DFT results

| crystal | space group | case | theory | result |
|---|---|---|---|---|
| TaNb4N5 | Cm | -3% biaxial strain in the (001) plane | r2SCAN | largest Nb–ligand distance in the first coordination shell 2.278 angstrom; ε_⊥ (normal to the (001) plane) 1.933 % |
| intermetallic MnRh₂Lu | Fm3̄m | - | r2SCAN+rVV10 | N(E) within ~0.2 eV of E_F 0.453 states/eV per atom; average Fermi velocity 4.321 10⁵ m/s; electron spin polarization in an energy window around E_F 26.72 %; largest single-site spin moment (m_max) 4.034 μ_B |
| Sr₂LaRuO₆ (strontium lanthanum ruthenium oxide) | R3̄ | (112̄0) biaxial strain, ε = +1.5% | PBE0@PBE | largest single-site spin moment (m_max) 2.026 μ_B |
| HYO2 | Pnma | - | rSCAN | CBM effective mass 0.51 m₀ |